| Formula | Symmetry | Method | Mean interatomic distance between strontium and its 5 nearest neighbouring atoms [Å] |
|---|---|---|---|
| ordered Ba0.5Sr1.5S3 | Imm2 | r2SCAN meta-GGA | 3.041 |